Al on Si's site near the interface of SiO2 on the polar faces of 4H-SiC, 0.6 Å into the 4H-SiC from interface 1, the Si face, (0001), of 4H-SiC against SiO2 by HSE (remark: one site in one model; this method missed its lab check) => (0/-1) charge transition level above the VBM of 4H-SiC 0.28 eV